Calculated properties

Formula  Symmetry  Case  Theory  Remark  Density of states within about 0.2 eV of the Fermi level [states/eV per atom]
rhombohedral Sn3Se4  No. 166  atomically thin sheet, 1 layer  rVV10  doubtful  0.579